crystal; symmetry; case; theory; remark; result
gas-phase dissociation BuPO3H2 → nBu + PO(OH)2; -; parent molecule: butylphosphonic acid; r2SCAN-D4//ωB97X-D3(BJ); not checked against measurements; BDE at 0 K 3.52 eV
gaseous TeH(NHMe)⁺; -; doublet, cation of: hydrido(methylamido)tellurium; ωB97X-D3(BJ); -; "Te Hirshfeld charge 0.64 e; Hirshfeld charge on the terminal H atom bonded to the central Te 0.07 e; Hirshfeld charge on the methylamido ligand 0.29 e; Te Hirshfeld spin population 0.55; integrated spin density on the monoatomic H ligand of the central Te (Hirshfeld partitioning) 0.01; Hirshfeld spin population on the methylamido ligand 0.44"
H interstitial at the coincidence-lattice interface between Al3Sc(111) and Ti-terminated TiN(111); -; 1 solute per 0.87 nm², 1:4 surface unit cell match, twist angle 0°, TiN strain -3.4% and -3.4%; PBEsol; "not checked against measurements; an idealized interface, with no sites tried inside the TiN"; segregation energy of the most favorable segregation site, with respect to an interstitial site in bulk Al3Sc (negative for binding) -1.31 eV
In-Ga-O in the amorphous phase (In:Ga at. ratio 1:1); -; "In atom (bonded to 6 O; 2.85 Å from the defect) at an O vacancy holding one H (charge +1; as H on metal; the missing O was bonded to 2 In and 2 Ga; nearest metals In at 2.2 Å, Ga at 2.4 Å, Ga at 2.4 Å, In at 2.8 Å and Ga at 3.4 Å)"; HSE06 on r2SCAN geometries; "such values missed their lab check, which had only other elements; a learned potential made the glass"; ¹¹⁵In quadrupole coupling C_Q (eQV_zz/h) -315 MHz
gaseous Mo(CO)2(CNMe)⁻; -; anion of: dicarbonyl(methyl isocyanide)molybdenum; ωB97M-V//ωB97X-D3(BJ); -; GS spin multiplicity 2
orthorhombic ZrHfO4; #65; Ta_i defect; HSE06; "a lower state may be missing; spin-orbit coupling matters here, and is left out; less sure for a partly filled d or f shell; a charge may not be stable; the host's gap may be too narrow; this method missed its lab check"; "(3+/4+) thermodynamic transition level above the valence band edge 3.33 eV; (3+/4+) thermodynamic transition level below the conduction band edge 1.99 eV"
hexagonal GaSrGe; #194; cell and coordinates from the r²SCAN meta-GGA; PBEsol; -; average carrier speed at the Fermi level 4.76 ×10⁵ m/s
gas-phase reaction CHCCHCCF2 → CHCCHCCF + F; -; -; r2SCAN+rVV10//PBE0-D3(BJ); not checked against measurements; ΔH_rxn at 298 K 449.0 kJ/mol
amorphous Al2O3 with 7.2×10¹⁴ OH/cm²; -; "MoCl5 adsorbed on a full inhibitor layer of butylsilane (bound by SiH3(nBu) + H* → SiC4H11* + H2; 2.7 per nm²), less one molecule per cell,, lateral cell area 1.11 nm², under 10 Pa of gas"; transition-state theory on HSE06-D3(BJ)//r2SCAN+rVV10; "not checked against measurements; one patch of a glass that a learned potential made; the slab has a lower form; with estimated vibrations"; common logarithm of the fraction of sites occupied by the intact molecule at equilibrium at 400 °C, disregarding reactions -3.8
tetragonal In2Sr4N; #141; cell and coordinates from the r²SCAN meta-GGA; r2SCAN + Boltzmann transport with a constant relaxation time; "this method missed its lab check on Hall coefficients for a constant mean free path; so anisotropic that a polycrystal's value can lie far from the mean"; "ordinary R_H at 295 K (H ∥ a, low-field limit, negative if electron-like) 25.1 ×10⁻¹⁰ m³/C; low-field ordinary R_H (295 K, H ∥ c) 6.76 ×10⁻¹⁰ m³/C; low-field ordinary Hall constant at 295 K, averaged over field directions (positive if hole-like) 19.0 ×10⁻¹⁰ m³/C"
freestanding (100)-oriented Hf0.5Zr0.5O2 thin film 6 cation layers thick, cut from the ferroelectric orthorhombic Pca2_1 phase; -; polar axis c, Hf and Zr in alternate planes, 1×2 cell, bare, doped with 2 La for Hf and 1 O vacancy per 51 Å² cell, dopants in the second cation layer at the face with the lower vacuum level before doping; r2SCAN+rVV10; "not checked against measurements; the k-mesh can miss a band edge"; "ionisation energy (face with the higher vacuum level before doping) 7.59 eV; ionisation energy (face with the lower vacuum level before doping) 6.51 eV; electron affinity (face with the higher vacuum level before doping) 4.19 eV; electron affinity (face with the lower vacuum level before doping) 3.11 eV; computed electronic band gap (counting any surface states) 3.40 eV"
monoclinic ZrO2; P21/c; interstitial Mn; DD-RSH-CAM; -; Mn–O nearest-neighbour bond length for charge -3 2.05 Å
aqueous [MoO3(H3SiO4)2(H2O)]²⁻; -; "distorted octahedral, singlet, ligand bound by 2 O, protonated at O ×6; ligand, in any protonation state: silicate"; B3LYP-D4/C-PCM with no outer waters; -; "shortest Mo–O bond distance to the ligand 2.096 Å; longest bond length from Mo to the ligand's O 2.246 Å; shortest bond length from Mo to oxo 1.744 Å; longest bond length from Mo to oxo 1.770 Å; Mo–OH2 bond length 2.448 Å"
[1-210]-tilt (20-23) symmetric grain boundary in hexagonal close-packed titanium; -; -; r2SCAN; "not checked against measurements; r2SCAN puts another bulk phase lower"; work of separation, W_sep 3.26 J/m2
Si(100)-(2×1) with one H on each dimer atom and adsorbed SiH4; -; molecular adsorption, coverage 0.85 nm⁻²; r2SCAN+rVV10; -; "slab deformation energy 0.00 eV; adsorbate distortion energy 0.00 eV; E_int between the deformed adsorbate and surface -0.19 eV; non-local van der Waals contribution to the adsorption energy -0.14 eV; change in zero-point energy upon adsorption 0.04 eV; highest adsorbate harmonic frequency 2239 cm-1"
a-Ga2O3; -; "O atom (bonded to 4 Ga; to 3 Ga without the defect; 3.80 Å from the defect) at an O vacancy holding two H (charge 0; as two H on metals; the missing O was bonded to 3 Ga; nearest metals Ga at 1.7 Å, Ga at 1.9 Å, Ga at 2.1 Å, Ga at 2.9 Å and Ga at 3.2 Å)"; r2SCAN; "not checked against measurements; a learned potential made the glass; with the core hole its sign may differ"; "initial-state O 1s core-level binding energy shift relative to the O average in the defect-free film -0.06 eV; initial-state O 1s core-level binding energy shift relative to the same atom in the defect-free structure 0.11 eV"